Computed values

A C atom (bonded to 2 H, C and Ga; one of 3 alike) of intact adsorbed GaEt3 on β-Si3N4(0001) slab terminated by 6.0 OH and 6.0 NH per square nanometer of surface (θ = 0.67 nm⁻²) was studied in r²SCAN ΔSCF on r²SCAN+rVV10 geometries (remark: not checked against measurements; the surface is metastable, as it has a lower form), where its core-level C 1s binding-energy shift (relative to C bonded to 2 H, C and Ga in gaseous GaEt3) equals -0.88 eV, its initial-state part of the C 1s shift (relative to C bonded to 2 H, C and Ga in gaseous GaEt3) equals -0.05 eV and its final-state (screening) part of the C 1s shift (relative to C bonded to 2 H, C and Ga in gaseous GaEt3) equals -0.83 eV.
Within r²SCAN ΔSCF on r²SCAN+rVV10 geometries, a C atom (in C2H5Zn; bonded to 3 H and C) of the adsorbed product of the step O-H* + ZnEt2 → O-ZnEt* + C2H6 on hydroxylated monoclinic HfO2(001), with 7.6 bridging OH per nm² (coverage 0.95 per nm²) (remark: not checked against measurements; the product may have lower forms) is found to have a core-level C 1s binding-energy shift (relative to C bonded to 3 H and C in gaseous ZnEt2) of -1.01 eV, an initial-state part of the C 1s shift (relative to C bonded to 3 H and C in gaseous ZnEt2) of 0.05 eV and a final-state (screening) part of the C 1s shift (relative to C bonded to 3 H and C in gaseous ZnEt2) of -1.06 eV.
A C atom (in a molecule with no bond to the surface; bonded to 3 H and C; one of 3 alike) of intact adsorbed dicobalt hexacarbonyl tert-butylacetylene on α-cristobalite SiO2(101) with 4.9 single silanols per nm² (coverage 0.61 per nm²) was studied in PBEsol ΔSCF on r²SCAN+rVV10 geometries (remark: not checked against measurements), where its core-level C 1s binding-energy shift (relative to C bonded to 3 H and C in gaseous CCTBA) equals -0.67 eV.
Within HSE06 ΔSCF on r²SCAN+rVV10 geometries, a C atom (bonded to 2 H and 2 C; one of 2 alike) of intact adsorbed BuOH on hydroxylated (-111) surface of monoclinic ZrO2 with 4.5 bridging OH groups per nm² (θ = 0.75 nm⁻²) (remark: not checked against measurements; a bond of the surface opens) is found to have a core-level C 1s binding-energy shift (relative to C bonded to 2 H and 2 C in gaseous BuOH, a mean over 2 such atoms) of -0.48 eV.